DFT results

- C₆H₃N₃O₂S [#14]: HSE06 hybrid DFT theoretical minimum direct band gap 3.04 eV, theoretical band gap with SOC 3.03 eV
- C₁₅H₁₂Cl₂N₂O₂ [#2]: r²SCAN+rVV10 effective mass of electrons 30.00 m0
- Ca₂CuSb₂ [#36], 121Sb Mössbauer spectrum: r²SCAN+rVV10 average isomer shift relative to InSb 1.04 mm/s
- C₁₂H₇CuF₅N [#2]: r²SCAN+rVV10 average Bader volume of N 12.3 Å3, average Bader volume of H 6.6 Å3, average Bader volume of Cu 22.9 Å3, average Bader volume of C 9.1 Å3, average Bader volume of F 15.4 Å3
- BiPt₄Sb₃Sr₂ [#115]: r2SCAN meta-GGA n(Sb 5s) per atom summed over filled states 1.7, centroid of the occupied Sb 5s PDOS (E_F = 0) -9.99 eV, n(Sb 5p) per atom summed over filled states 3.6, centroid of the occupied Sb 5p PDOS (E_F = 0) -3.83 eV
- La9B3C6Br5 [Pmmn]: r2SCAN meta-GGA centroid of the occupied C 2p PDOS (E_F = 0) -3.49 eV, n(Br 4p) per atom summed over filled states 5.3, centroid of the occupied Br 4p PDOS (E_F = 0) -5.92 eV
- MgO₆Sr₂Tc [#225]: r2SCAN meta-GGA total magnetic moment per atom 0.1 Bohr magnetons per atom
- Na₃PaS₆Ti₂ [#12]: r2SCAN meta-GGA DOS effective mass m_d* of the conduction band 6.4 m0, effective density of states at the conduction band edge at 300 K 4.1e+20 cm⁻³, energy difference from the first conduction band to the next with the same spin 0.06 eV, hole effective mass m_h* 5.5 m0, m*_DOS,h 7.2 m0, effective valence band density of states (300 K) 4.9e+20 cm⁻³